DFT results

- BaTi₁₂Se₁₆ (No. 2): r2SCAN theoretical band gap 0.00 eV
- La₂Pt₄SnSb₃ (No. 115): r2SCAN electrons per atom (filled shells, Sn 5s) 1.5, band centre from the Fermi level (filled shells, Sn 5s) -7.77 eV, electrons per atom (filled shells, Sn 5p) 2.7, band centre from the Fermi level (filled shells, Sn 5p) -3.72 eV, electrons per atom (filled shells, Sb 5s) 1.6, band centre from the Fermi level (filled shells, Sb 5s) -10.34 eV
- SrCO₃ (No. 11): r²SCAN shifted to the HSE06 gap refractive index at long wavelengths 1.62, electronic permittivity 2.63, refractive index at 589 nm 1.63, birefringence at long wavelengths 0.174, birefringence at 589 nm 0.182, Abbe number 69 [experiment: SrCO3 (aragonite type, Pnma): refractive index 1.62 (average over the principal directions); SrCO3 (strontianite, Pnma): size of the birefringence 0.148 (at 589 nm)]
- Ti₂PtAuAl₂ (No. 187): r2SCAN log moment slope with log volume 0.58, hydrostatic bulk modulus 153 GPa